rev-vdW-DF2 predicts that NaCaB₅O₆(OH)₆·5H₂O (#2) has a shear modulus (isotropic average) of 19.7 GPa, an isotropic Young's modulus of 50.9 GPa, a ν_iso of 0.291, a second-order elastic constant C11 of 82.4 GPa, a second-order elastic constant C12 of 19.2 GPa and a second-order elastic constant C13 of 21.8 GPa.